First-principles data

Task: estimate the r²SCAN result for the (01-15) surface of TiTaReOs (#166).
Answer: specific surface energy 3.52 J/m2

Task: estimate the r2SCAN+rVV10 result for the (100) surface of ordered ZnTe0.8S0.2 (#44).
Answer: specific surface energy 0.43 J/m2

Task: estimate the r2SCAN+rVV10 result for Bi2MoTe2 (#166).
Answer: magnetic moment per atom 0.00 μ_B/atom

Task: estimate the G0W0 from r2SCAN result for TiNbC2 (#166).
Answer: G0W0 electron lifetime at 2 eV 9.0 fs, electron λ_inel (2 eV, G₀W₀) 4.2 nm, electron λ_inel (5 eV, G₀W₀) 1.1 nm, G0W0 quasiparticle lifetime of holes 2 eV below the Fermi level 13.3 fs and inelastic scattering length of holes at 2 eV in the G0W0 approximation 9.5 nm

Q: What does r²SCAN give for Ta5Ru3 (#166)?
A: The mass per unit volume is 15.53 g/cc, the energy above the lowest-energy combination of other phases is 18 meV per atom, the crystal binding energy relative to isolated atoms is 7.69 eV atom⁻¹ and the DOS at EF is 0.42 per eV per atom.

Q: What does r2SCAN+rVV10 give for InSn4Sb7 (#156)?
A: The median-to-maximum ratio of the plasma frequencies along the three principal axes is 1, the total solar absorptance of a smooth, flat surface is 53 %, the T_vis (daylight, 10 nm thick film) is 21 %, the negative of the ratio of the real to the imaginary part of the permittivity at 633 nm is 0.00, the reflectivity at 633 nm is 47 % and the difference in reflectivity between polarization directions at a wavelength of 633 nm is 5 points.

Task: estimate the an optimally tuned hybrid (PBE-based) result for ordered BeTe0.8S0.2 (#9).
Answer: tuned short-range Fock exchange fraction α 35.9 % and quadratic spread of the Wannier function used to tune the functional 2.91 Å²

Task: estimate the HSEsol result for Tl2Hg4GaCl9 (#2).
Answer: calculated bandgap 3.89 eV